DFT results

Compound & Space group & System & Theory & Remark & Result \\
\hline
YVO3 & Imma & +2% uniaxial strain along [010] & DFT (PBEsol) & - & cell length a 5.343 Å; b 7.836 Å; unit-cell parameter c 5.325 Å; mass per unit volume 5.597 g cm⁻³; mean nearest-neighbour distance 2.022 Å; shortest bond length from O to its first coordination sphere 1.955 Å \\
ReMoS2Se2 & P3m1 & - & PBE+D3(BJ) & - & ΔH_f -0.5 eV/atom \\
hafnium germanate (HfGeO4) & I-4m2 & under an applied pressure of 6 GPa & AM05 & - & calculated band-gap energy 3.2 eV \\
ordered Si0.5Ge0.5 & Pmma & -3% biaxial strain in (010), no Poisson relaxation & DFT (PBE) & - & ΔE vs. the undeformed cell 24.84 meV atom⁻¹; half-trace of the in-plane stress tensor (compression negative) -6.388 GPa \\
AsSbSTe2 & R3m & - & PBE+D3(BJ) & - & volume per atom 26 Å³ per atom \\
Ni3Ag4 & I4/mmm & - & DFT (PBEsol) & - & volume per atom 14 Å³ per atom \\
BaZrTe3 & P6_3/mmc & - & DFT (PBEsol) & - & electronic density of states near the Fermi level (within about 0.2 eV) 0.410 states/eV per atom \\
LuAuSn & F-43m & - & WC & - & electronic density of states near the Fermi level (within about 0.2 eV) 0.074 states/eV per atom \\
tetrabromosilane (SiBr4) & P2_1/c & under an applied pressure of 0.5 GPa & rev-vdW-DF2 & - & calculated minimum direct energy gap 3.857 eV \\
SnSb2Se2Te2 & - & sheet & HSE06 hybrid DFT & doubtful & conduction band minimum below the vacuum level 4.3 eV \\
Co2NiSi6 & P-3m1 & at 6 GPa & optB88-vdW & - & calculated band-gap energy 0.0 eV \\
Cd4SnS3Te2 & I4mm & under an applied pressure of 1.5 GPa & r2SCAN meta-GGA & - & volume per atom 24 Å³ per atom \\
ordered GaTe0.25Se0.75 & P3m1 & shear strain of +1.5% between the [1-100] and [0001] directions & PBE+D3(BJ) & - & hole conductivity effective mass (directional harmonic mean) 0.150 mₑ; ΔE vs. the undeformed cell 0.189 meV atom⁻¹; shear stress τ 0.149 GPa \\
Ba3ZnP2S & P4/mmm & - & DFT (PBE) & - & elastic stiffness coefficient c44 -0.58 GPa \\
BiNbSe4 & Cm & - & DFT (PBE) & - & volume per atom 28 Å³ per atom \\
Ni4AlAs3 & P-3m1 & P-3m1 atomic arrangement with 12% mixed pairs & r2SCAN meta-GGA & doubtful: it includes the strain energy of another functional's geometry & ΔE relative to the P-6m2 configuration 16.07 meV atom⁻¹ \\
ordered Mg0.5Cd0.5SnSe2 & Cmmm & uniaxial [001] strain of +1.6% & DFT (PBE) & - & electronic density of states near the Fermi level (within about 0.2 eV) 0.148 states/eV per atom; ΔE vs. the undeformed cell 1.053 meV atom⁻¹; σ (uniaxial, tension positive) 0.915 GPa \\
ordered Sc0.25Ga0.25Al0.5N & P4mm & - & DFT (PBE) & doubtful & mean electronic dielectric constant ε_∞ 8.790; static refractive index n(0) averaged over directions 2.965 \\
ordered NbAs0.5P0.5 & Imm2 & ε_biax = -0.75% in the (001) plane & revTPSS & - & electronic density of states near the Fermi level (within about 0.2 eV) 0.168 states/eV per atom \\
TaRuCoAl & P4mm & under an applied pressure of 2 GPa & DFT (PBEsol) & - & volume change -0.875 % \\
MgZnSiO4 & C2/m & ε = -3% along [010], all other strain components zero & GLLB-SC & - & CBM effective mass 0.43 mₑ \\
cubic cesium tin tribromide & Pm-3m & ε_biax = -1.2% in the (111) plane & HSE06 hybrid DFT & - & calculated band-gap energy 0.5 eV \\
ordered TiSi0.5Ge0.5 & Pmmm & shear strain of +3.38% between the [001] and [010] directions & DFT (PBEsol) & - & electronic density of states near the Fermi level (within about 0.2 eV) 0.554 states/eV per atom; ΔE vs. the undeformed cell -1.502 meV atom⁻¹; shear stress τ -0.712 GPa \\
Hf2CoPtSi4 & Pm & ε_biax = +1.5% in the (001) plane & DFT-LDA & - & electronic density of states near the Fermi level (within about 0.2 eV) 0.420 states/eV per atom; ΔE vs. the undeformed cell 4.280 meV atom⁻¹; half-trace of the in-plane stress tensor (compression negative) 2.982 GPa \\